Simulation summary

Within r²SCAN+D3(BJ), Ga3In2S2 [R-3m] is found to have a volume of 20.1 Å³/atom.

Within AM05, Mg3Zn4S7 [R3m] (remark: doubtful: it includes the strain energy of another functional's geometry) is found to have a formation energy of -0.98 eV/atom.

Cu2S2Se2SiZn [Fmm2, #42] was studied in HSE06, where its longest distance from Si to its first shell of neighbours equals 2.282 Å.

NbAg [P4/nmm] was studied in HSE06, where its density of states within about 0.2 eV of the Fermi level equals 0.616 states/eV per atom.

Within PET-MAD-S 1.6 (machine-learned potential), ScPb [Cmcm] is found to have a lowest optical phonon at the zone centre (negative if imaginary) of 38.68 cm⁻¹.

Within PET-MAD-S 1.6 (machine-learned potential), Al2GaInSb4 [I-4, #82] is found to have an elastic constant C44 of 32.39 GPa, a Poisson's ratio (Hill average) of 0.280, a Vickers hardness (empirical estimate) of 3.706 GPa, a longitudinal speed of sound in a polycrystal of 4.044 km/s, a transverse speed of sound in a polycrystal of 2.235 km/s and an elastic Debye temperature of 236.9 K.

Within r2SCAN, ZrInGa2 [I-4m2] is found to have a resistivity from phonons at 300 K (in the basal plane) of 11.67 μΩ cm, a resistivity from phonons at 300 K (along c) of 13.06 μΩ cm, an electron-phonon coupling constant λ of 0.257 and an electrons' mean free path at 300 K of 14.42 nm.

Within MACE-MPA-0 (machine-learned potential), AgAlScZn [F-43m, #216] (under biaxial strain of +2% in the (001) plane) is found to have an energy relative to the unstrained cell of 2.743 meV/atom and a mean in-plane stress, positive in tension of 1.342 GPa.